| Crystal | Symmetry | System | Method | Remark | Isotropic ¹¹⁵In hyperfine coupling a [MHz] | Axial ¹¹⁵In hyperfine coupling b (A∥ = a + 2b) [MHz] |
|---|---|---|---|---|---|---|
| bixbyite indium sesquioxide | Ia3̄ | Mg_In–Zr_In center, charge +1, spin 1/2, on the In site with 6 O at a mean 2.18 Å and the In site with 6 O at a mean 2.19 Å, about C1 symmetry, nucleus: In with 5 O at 2.09 to 2.19 Å, 2.58 Å from the atom with the most spin | HSE06 | the isotropic part lacks core polarization | -216 | 1.68 |